Calculated properties

[r2SCAN meta-GGA] BaNiGe3 [Cmcm]: volume-normalized absorption cross section of a small nanosphere in water (400–700 nm) = 16 μm²/μm³, volume-normalized absorption cross section of a small nanosphere in water (700–1350 nm) = 4.8 μm²/μm³
[r2SCAN meta-GGA] Ba2PdCmO6 [Fm-3m, No. 225]: volume-normalized absorption cross section of a small nanosphere in water (400–700 nm) = 8.6 μm²/μm³, volume-normalized absorption cross section of a small nanosphere in water (700–1350 nm) = 22 μm²/μm³
[r2SCAN meta-GGA] In2 Sr3 Zn4 [C2/m, No. 12]: volume-normalized absorption cross section of a small nanosphere in water (400–700 nm) = 28 μm²/μm³, volume-normalized absorption cross section of a small nanosphere in water (700–1350 nm) = 5.5 μm²/μm³
[r2SCAN meta-GGA] Mg1 Rh2 Sb1 [I4/mmm, No. 139]: volume-normalized absorption cross section of a small nanosphere in water (400–700 nm) = 16 μm²/μm³, volume-normalized absorption cross section of a small nanosphere in water (700–1350 nm) = 6.5 μm²/μm³
[r²SCAN+rVV10] Bi1 In2 Sn1 Te4 [P2/m, No. 10]: volume-normalized absorption cross section of a small nanosphere in water (400–700 nm) = 10 μm²/μm³, volume-normalized absorption cross section of a small nanosphere in water (700–1350 nm) = 2.8 μm²/μm³
[r2SCAN meta-GGA] D019 Ti3Al: volume-normalized absorption cross section of a small nanosphere in water (400–700 nm) = 13 μm²/μm³, volume-normalized absorption cross section of a small nanosphere in water (700–1350 nm) = 4.9 μm²/μm³
[r2SCAN meta-GGA] Al5 Co2 La1 [Immm, No. 71]: volume-normalized absorption cross section of a small nanosphere in water (400–700 nm) = 15 μm²/μm³, volume-normalized absorption cross section of a small nanosphere in water (700–1350 nm) = 7.0 μm²/μm³
[r2SCAN meta-GGA] N6 Sc2 Y1 Zr3 [C2/m, No. 12]: volume-normalized absorption cross section of a small nanosphere in water (400–700 nm) = 40 μm²/μm³, volume-normalized absorption cross section of a small nanosphere in water (700–1350 nm) = 4.3 μm²/μm³
[r2SCAN meta-GGA] LaGaSi [P63/mmc]: volume-normalized absorption cross section of a small nanosphere in water (400–700 nm) = 18 μm²/μm³, volume-normalized absorption cross section of a small nanosphere in water (700–1350 nm) = 5.1 μm²/μm³
[r2SCAN meta-GGA] Ca1 Ir1 Mn1 Si2 [I-4m2, No. 119]: volume-normalized absorption cross section of a small nanosphere in water (400–700 nm) = 16 μm²/μm³, volume-normalized absorption cross section of a small nanosphere in water (700–1350 nm) = 6.1 μm²/μm³
[r²SCAN+rVV10] Ba1 Bi1 N1 Sr2 [P4/mmm, No. 123]: volume-normalized absorption cross section of a small nanosphere in water (400–700 nm) = 9.0 μm²/μm³, volume-normalized absorption cross section of a small nanosphere in water (700–1350 nm) = 1.9 μm²/μm³
[r2SCAN meta-GGA] La2Os2Ge2C [C2/m]: volume-normalized absorption cross section of a small nanosphere in water (400–700 nm) = 12 μm²/μm³, volume-normalized absorption cross section of a small nanosphere in water (700–1350 nm) = 5.6 μm²/μm³
[r2SCAN meta-GGA] Ca1 Ga1 Rh1 Zn2 [Imm2, No. 44]: volume-normalized absorption cross section of a small nanosphere in water (400–700 nm) = 24 μm²/μm³, volume-normalized absorption cross section of a small nanosphere in water (700–1350 nm) = 5.0 μm²/μm³
[r2SCAN meta-GGA] N2 Ta1 Y1 [P63/mmc, No. 194]: volume-normalized absorption cross section of a small nanosphere in water (400–700 nm) = 11 μm²/μm³, volume-normalized absorption cross section of a small nanosphere in water (700–1350 nm) = 1.8 μm²/μm³
[r²SCAN+rVV10] Bi2 In2 Te5 [P-3m1, No. 164]: volume-normalized absorption cross section of a small nanosphere in water (400–700 nm) = 10 μm²/μm³, volume-normalized absorption cross section of a small nanosphere in water (700–1350 nm) = 3.4 μm²/μm³
[r2SCAN meta-GGA] Ca2RhZn2 [Immm]: volume-normalized absorption cross section of a small nanosphere in water (400–700 nm) = 22 μm²/μm³, volume-normalized absorption cross section of a small nanosphere in water (700–1350 nm) = 6.7 μm²/μm³
[r2SCAN meta-GGA] Bi1 Ga3 [P4mm, No. 99]: volume-normalized absorption cross section of a small nanosphere in water (400–700 nm) = 6.2 μm²/μm³, volume-normalized absorption cross section of a small nanosphere in water (700–1350 nm) = 2.4 μm²/μm³
[r2SCAN meta-GGA] Ag1 Au1 B2 Pt6 [P6/mmm, No. 191]: volume-normalized absorption cross section of a small nanosphere in water (400–700 nm) = 20 μm²/μm³, volume-normalized absorption cross section of a small nanosphere in water (700–1350 nm) = 3.8 μm²/μm³
[r2SCAN meta-GGA] Au1 Pd5 Zr6 [C2/m, No. 12]: volume-normalized absorption cross section of a small nanosphere in water (400–700 nm) = 23 μm²/μm³, volume-normalized absorption cross section of a small nanosphere in water (700–1350 nm) = 4.7 μm²/μm³
[r2SCAN meta-GGA] Cu2 Pt1 [I41/amd, No. 141]: volume-normalized absorption cross section of a small nanosphere in water (400–700 nm) = 17 μm²/μm³, volume-normalized absorption cross section of a small nanosphere in water (700–1350 nm) = 3.5 μm²/μm³
[r2SCAN meta-GGA] HfTi3Zn2 [P4/mmm]: volume-normalized absorption cross section of a small nanosphere in water (400–700 nm) = 17 μm²/μm³, volume-normalized absorption cross section of a small nanosphere in water (700–1350 nm) = 4.8 μm²/μm³
[r²SCAN+rVV10] Hf1 In1 S2 [P3m1, No. 156]: volume-normalized absorption cross section of a small nanosphere in water (400–700 nm) = 20 μm²/μm³, volume-normalized absorption cross section of a small nanosphere in water (700–1350 nm) = 8.5 μm²/μm³
[r2SCAN meta-GGA] B1 La2 Pd6 Sb1 [R-3m, No. 166]: volume-normalized absorption cross section of a small nanosphere in water (400–700 nm) = 19 μm²/μm³, volume-normalized absorption cross section of a small nanosphere in water (700–1350 nm) = 6.9 μm²/μm³
[r2SCAN meta-GGA] Ag1 Ba2 Bi1 O6 [Fm-3m, No. 225]: volume-normalized absorption cross section of a small nanosphere in water (400–700 nm) = 40 μm²/μm³, volume-normalized absorption cross section of a small nanosphere in water (700–1350 nm) = 15 μm²/μm³